Calculated properties

BaThPt4 (110) surface (F-43m)
functional: r2SCAN
remark: perhaps lowered by a distortion
E_surf: 0.87 J/m2

SrCoAl (P4/nmm)
functional: r2SCAN
highest magnetic moment on any atom: 1.36 μB
net magnetization: 0.00 T
magnitude of the spin polarization at the Fermi level: 0.00 %
FM stabilisation energy against the most favourable competing order: -17 meV per magnetic atom

K3Pr4CuPd24O32 (Imm2)
functional: PBEsol
density: 8.13 g/cm^3
decomposition energy ΔEd (compound minus competing phases): 1 meV atom⁻¹
total density of states (TDOS) at EF: 0.24 per eV per atom

tin(II) selenide (SnSe) (Cmcm)
functional: r2SCAN+rVV10
density: 6.02 g/cm^3
decomposition energy ΔEd (compound minus competing phases): 37 meV atom⁻¹
atomization energy per atom: 3.53 eV per atom
expt.: SnSe (Pnma): density = 6.179 g/cm³ (273 K), cohesive energy = 619 kJ/mol, or 3.21 eV per atom (heats of formation)

Ni2MoO6 (P4_2/mnm)
functional: r2SCAN+U
shear modulus: 87 GPa
elastic modulus (E): 227 GPa

La3Si2 (R-3), elements: metals
functional: r2SCAN
remark: another defect is cheaper
formation energy E_f of the most favorable swap defect between two different elements: 2.50 eV

CsNi4As2 (R-3m), (0001) surface, slab: large
functional: learned potential, on a structure that it relaxed and DFT didn't
hydrogen adsorption energy predicted by a machine-learning interatomic potential on a structure optimised by the potential rather than by DFT: 0.32 eV
CO adsorption energy from a machine learning potential (structure relaxed with that potential, not DFT): -0.69 eV
MLIP-predicted ΔE_H* − ΔE_CO* on a structure relaxed with the MLIP only: 1.02 eV

Ti10O13 (C2/m)
functional: r2SCAN
formation enthalpy: -3.00 eV per atom

KSrMg2Sn2 (P4/nmm)
functional: r2SCAN+rVV10
mean atomic volume: 31.2 A^3/atom

ordered Fe2Ga0.5Al2.5 (Pmmm)
functional: r2SCAN
highest magnetic moment on any atom: 2.27 μB
net magnetization: 0.00 T
magnitude of the spin polarization at the Fermi level: 0.00 %
FM stabilisation energy against the most favourable competing order: -86 meV per magnetic atom

yttrium oxycarbonate (Y2O2(CO3)) (Cmcm)
functional: r2SCAN+D4
density: 4.65 g/cm^3
decomposition energy ΔEd (compound minus competing phases): 32 meV atom⁻¹

RhTiCl6 (C2)
functional: r2SCAN+U
mean atomic volume: 24.0 A^3/atom

Mg5Ge2Te2 (Cmce)
functional: HSE06
computed energy gap: 0.00 eV

Ta6Au3N2 (C2/m)
functional: r2SCAN, quasi-harmonic to first order
average linear CTE at 300 K (r2SCAN): 8.6 10⁻⁶/K
linear thermal expansivity α averaged from 300 K to 1000 K using the r2SCAN meta-GGA: 9.2 10⁻⁶/K
r2SCAN Grüneisen parameter γ at 300 K: 2.30
constant-volume thermal pressure coefficient at 300 K from the r2SCAN functional: 5.58 MPa/K

CoHf2N4 (Fd-3m)
functional: r2SCAN
density: 9.15 g/cm^3
decomposition energy ΔEd (compound minus competing phases): 436 meV atom⁻¹
atomization energy per atom: 6.05 eV per atom
total density of states (TDOS) at EF: 0.09 per eV per atom

TiCuSi (P4/nmm), elements: metals
functional: r2SCAN
formation energy E_f of the most favorable swap defect between two different elements: 1.85 eV

W4Ir4In3Ga (P-43m)
functional: PBEsol
net magnetization: 0.00 μB per atom

ScRhGe (Ima2)
functional: r2SCAN
compression modulus: 149 GPa

Ca5Ga6V4O24 (110) surface (I4_122)
functional: r2SCAN
remark: may be polar
E_surf: 1.52 J/m2

W5Mo2Te14 (Ama2)
functional: r2SCAN+rVV10
mean atomic volume: 27.0 A^3/atom

Y3Al (Cmcm)
functional: r2SCAN
mean atomic volume: 29.2 A^3/atom

Sc3WRe5 (10-14) surface (R-3m)
functional: PBEsol
E_surf: 2.94 J/m2

KNi2Si2F (I4/mmm)
functional: r2SCAN
computed energy gap: 0.00 eV

CdGe3S4 (R-3m)
functional: r2SCAN+rVV10
formation enthalpy: -0.33 eV per atom